First-principles data

Crystal; Space group; Theory; Result
cubic Mg₃CrSe₄; Pm3̄m, No. 221; r²SCAN; B0 70 GPa
monoclinic ZrSi₂S₆; P2₁/c, No. 14; r²SCAN+rVV10; computed minimum vertical gap between the valence and conduction bands 1.23 eV